DFT results

When Cs2RbInF6 (space group R-3, No. 148) is calculated with GGA-PBEsol, the mean electron effective mass is 0.51 m_e.
When CaSiN2 (space group I-42d, No. 122) is calculated with r²SCAN, the mean electron effective mass is 1.34 m_e.
We ran r²SCAN on In2SeS (space group P2/m, No. 10) and found that its mean electron effective mass is 0.32 m_e.
We ran EV93 on Cd8S3SeTe4 (space group P3m1, No. 156) and found that its mean electron effective mass is 0.14 m_e.
We ran GGA-PBEsol on Mg4Cd2Te3S3 (space group P1, No. 1) and found that its mean electron effective mass is 0.18 m_e.
When CdBe3S3Se (space group Pmm2, No. 25) is calculated with PBEsol+D3(BJ)-ATM, the mean electron effective mass is 0.38 m_e.
When WMo2S4Te2 (space group Cm) is calculated with rVV10, the mean electron effective mass is 0.65 m_e.
When YIn2AlN4 (space group Pm) is calculated with MGGAC, the mean electron effective mass is 0.18 m_e.
When double perovskite Ba2MgTeO6 is calculated with r²SCAN, the mean electron effective mass is 0.37 m_e.
When K2Na2SiCN4 (space group Cm, No. 8) is calculated with r2SCAN+D4, the mean electron effective mass is 0.60 m_e.
We ran r2SCAN+D4 on MgZn3Se4 (space group P-43m, No. 215) and found that its mean electron effective mass is 0.15 m_e.
We ran GGA-PBEsol on Hg2Mg2STe2Se (space group Amm2, No. 38) and found that its mean electron effective mass is 0.07 m_e.
We ran SCAN+rVV10 on InGa5P6 (space group P31m, No. 157) and found that its mean electron effective mass is 0.17 m_e.
When ScYAl2N4 (space group P2/m, No. 10) is calculated with r²SCAN, the mean electron effective mass is 0.37 m_e.
When LuScSe2BrCl (space group Pmm2) is calculated with r2SCAN+D3(BJ) (remark: doubtful), the mean electron effective mass is 1.46 m_e.
When Zn8SeTe7 (space group P-4m2, No. 115) is calculated with BLYP+D3(BJ), the mean electron effective mass is 0.09 m_e.
When InGa4P3As2 (space group R3m, No. 160) is calculated with r²SCAN, the mean electron effective mass is 0.12 m_e.
We ran GGA-PBEsol on Cs3RbNa2P2 (space group P3m1) and found that its mean electron effective mass is 0.16 m_e.
When CaAg2SnSe4 (space group I-4, No. 82) is calculated with GGA-PBEsol, the mean electron effective mass is 0.10 m_e.
When KVBrCl5 (space group Imm2, No. 44) is calculated with GGA-PBEsol (remark: doubtful: the gap is so narrow that the bands may be inverted), the mean electron effective mass is 1.69 m_e.
When ScCoH6 (space group R-3m) is calculated with WC, the mean electron effective mass is 0.88 m_e.
When IrPO4 (space group I4_1md, No. 109) is calculated with rMS-RPBEl, the mean electron effective mass is 0.52 m_e.
We ran HSE on InGa4P5 (space group I-4m2, No. 119) and found that its mean electron effective mass is 0.24 m_e.
When RbNaZn2Sb2 (space group P-3m1) is calculated with r²SCAN, the mean electron effective mass is 0.08 m_e.
We ran r²SCAN on VInF3 (space group Pm-3m, No. 221) and found that its mean electron effective mass is 0.41 m_e.
We ran GGA-PBEsol on CsRb2TaSe4 (space group I-42m, No. 121) and found that its mean electron effective mass is 0.83 m_e.
When AgAuS (space group P2_1/m, No. 11) is calculated with LDA (remark: doubtful: the gap is so narrow that the bands may be inverted), the mean electron effective mass is 0.07 m_e.
When ZnScGaSe2STe (space group P1) is calculated with LAK, the mean electron effective mass is 0.80 m_e.
We ran r²SCAN on LaScO3 (space group P21/m) and found that its mean electron effective mass is 0.78 m_e.
We ran MVS on LuGa2N3 (space group Imm2, No. 44) and found that its mean electron effective mass is 0.25 m_e.
When La3Tl3S3TeSe2 (space group Cm) is calculated with WC, the mean electron effective mass is 0.87 m_e.
We ran HSE06+D3(BJ) on AlPSeS2 (space group C2/m, No. 12) and found that its mean electron effective mass is 0.36 m_e.